First-principles data

Pd2Pt5Mg (I4/mmm), (100) slab, 3.9 Å thin film by PBEsol => E_surf 2.1 J m-2
AgZn2GaS4 (I-42m) by HSE06 => formation energy -0.8 eV/atom
Zn5Ni2La, (010) film, thickness t ≈ 7 Å (ordered-cell indices) by PBEsol => electron work function 4.0 eV
Pt4Se3SO16 (Imm2) by HSE06 => calculated energy gap 1.6 eV
Ni3CoFe2 (Cmmm), (010) slab, 5.2 Å thin film by PBEsol (remark: doubtful) => spin polarisation of the electronic states near the Fermi level -62.78 %
Ca2SrTe3 (Immm) by LDA => incompressibility 43 GPa
HfZrTiS3Se3 (R3) by r²SCAN+D3(BJ) => calculated energy gap 0.5 eV
LaRh2Zn5 (Immm), (010) surface, 11.2 Å film by HSEsol => calculated energy gap 0.0 eV
CuPdIrTi (F-43m), (110) slab, 6.4 Å thin film by r²SCAN+SOC => calculated energy gap 0.0 eV
In2Zr (I41/amd) by LDA => density of states within about 0.4 eV of the Fermi energy 0.415 states/eV per atom
Al2In3NP4 (Cm), (010) slab, 7.8 Å thin film by HSE12+SOC => ionization energy 6.1 eV
Fe4LaSr3O12 (Im-3m) by r2SCAN (remark: doubtful) => spin polarisation of the electronic states near the Fermi level 0.24 %